First-principles data

formula; system; method; remark; ionization energy [eV]
MoSeTe; atomically thin sheet, bilayer, one layer rotated by 180°, Te directly above Mo; r²SCAN; doubtful; 5.7
bismuth sulphide; atomically thin sheet, bilayer, parallel stacking, S over Bi; HSE06+D3(BJ); -; 6.5
ZrS2; sheet; LDA+SOC; -; 6.5
SnBiSbS4; sheet, two layers, parallel, S over S; LDA; doubtful; 5.9
GeBi₂SeTe₃; atomically thin sheet; rev-vdW-DF2; doubtful; 4.8
MoTe2; sheet; HSE06@PBE; doubtful: the step to a band edge, which was taken from another method's bands, may not hold here; 5.0
PbBr2; sheet, two layers, parallel, Br over Br; HSE06@PBE; -; 7.5
ordered In₀.₅Ga₀.₅S; atomically thin sheet, bilayer, parallel stacking, S over Ga; PBE+D3(BJ); doubtful; 5.7
SnSSe; atomically thin sheet, 2L, θ = 180°, Se atop Se; PBEsol+D3(BJ)+SOC; doubtful; 6.2
stannic sulfide; atomically thin sheet, bilayer, one layer rotated by 180°, S directly above Sn; PBE+D3(BJ); -; 6.7
tungsten(IV) sulfide; atomically thin sheet; LDA; -; 5.9
HgGeSe₂; atomically thin sheet, bilayer, parallel stacking, Se over Se; rev-vdW-DF2; doubtful; 5.6